Crystal & Symmetry & Functional & Result \\
\hline
La4RuZn2 & C2/m & HSEsol & calculated band-gap energy 0.00 eV \\
Mg$_{4}$Cu$_{5}$Zn & P4/mmm, tetragonal & r2SCAN & cell length a 3.090 angstrom; unit cell dimension c 15.28 angstrom; density ρ 5.469 g/cm^3; average nearest-neighbor distance 2.646 angstrom; shortest nearest-neighbor distance 2.547 angstrom \\
Li$_{3}$TaNb$_{2}$Co$_{3}$Al$_{3}$ & Imm2, orthorhombic & HSE06 & volume 12.7 Å^3/atom \\
TiHf$_{4}$NbC$_{6}$ & P3m1, trigonal & r2SCAN & cell length a 3.227 angstrom; unit cell dimension c 15.80 angstrom \\